Simulation summary

At the PBEsol level, the band of the rock of CH3 bonded to C (mixed with the rock of CH2 bonded to C and N; the 3rd highest in wavenumber of 3 such; 2 modes per cell) at the reacting site after the step N-H* + Hf(NEtMe)4 → N-Hf(NEtMe)3* + HNEtMe on α-cristobalite SiO2(101) with 4.9 NH2 per nm² (1.6 nm² cell) (remark: not checked against measurements; one of several forms of this termination; the product may have lower forms; rough, from few k-points) shows an IIR per cell (in-plane, x + y) of 2.6 km/mol.
According to PBEsol, the band of the symmetric stretch of H bonded to Ge and Si (one mode per cell) at the reacting site after the step Ge2H6(g) → Ge2H5* + H* (at the two atoms of one dimer (bare Si and bare Ge)) on Si(001)-2×1 surface without adsorbates (simulation cell of 2.4 nm²) (remark: not checked against measurements; the product may have lower forms; rough, from few k-points) has an IIR per cell (in-plane, x + y) of 56 km/mol.